Computed values

When Si substituting for C (next to 6 Hf) in Hf2Ta4C5 in C2/m (1 in 15) is calculated with r2SCAN+rVV10, the density of states within about 0.4 eV of the Fermi level is 0.312 states/eV per atom.

When a cadmium dopant on a silver site (Cd$_{\mathrm{Ag}}$) in rhombohedral Mg$_4$PdAg$_2$ in R-3m (1 in 8) is calculated with HSEsol, the density of states within about 0.4 eV of the Fermi level is 0.275 states/eV per atom.

When an yttrium dopant on a tantalum site (Y$_{\mathrm{Ta}}$) in AlB2-type TaB$_2$ in P6/mmm (4.17% Y) is calculated with r2SCAN-L (remark: doubtful: the k-mesh, or the interpolation on it, may be too coarse), the density of states within about 0.4 eV of the Fermi level is 0.306 states/eV per atom.

When Zn substituting for Sn (next to 6 In and 6 Sn) in In7Sn5 in Pmm2 (1 in 15) is calculated with r²SCAN, the density of states within about 0.4 eV of the Fermi level is 0.441 states/eV per atom.